Calculated properties

r2SCAN+D4 run on TaSe2 in C2/m finished: net magnetic moment μ = 0.00 μB per atom
DFT (PBEsol) run on Re5B6 in P63/mmc, #194 finished: atomic volume = 10.1 Å³ per atom
DFT (PBEsol) run on TaNi2Ru in Cmcm, #63, (0 1 0) surface, NSP calculation finished: specific surface energy = 2.97 J/m^2
r2SCAN meta-GGA run on NaThPd6 in P4/mmm, (100) surface finished: specific surface energy = 1.20 J/m^2
r2SCAN meta-GGA run on Cu2BeSnS4 in I-4, (123) surface (remark: may be polar) finished: specific surface energy = 0.58 J/m^2
r2SCAN meta-GGA run on In5Zr5Nb4N6 in P3m1 finished: atomic volume = 15.7 Å³ per atom
r2SCAN meta-GGA run on Co2WGa in Fm-3m, #225 finished: computed VBM–CBM gap = 0.00 eV
DFT (PBEsol) run on half-Heusler TaCoSn in F-43m, #216 finished: net magnetic moment μ = 0.00 μB per atom
r2SCAN+rVV10 run on Ca3GeSe2S2 in P21, #4 finished: rigidity modulus = 32 GPa, modulus of elasticity = 78 GPa
HSE06 hybrid DFT run on Cu2SiSe3 in Cmc21, #36 finished: computed VBM–CBM gap = 1.75 eV
r2SCAN meta-GGA run on Cd5Al6O14 in Cmc21, #36 finished: net magnetic moment μ = 0.00 μB per atom
r2SCAN meta-GGA run on Rh2ZnTe in I4/mmm, #139, (1 1 0) surface finished: work function = 4.11 eV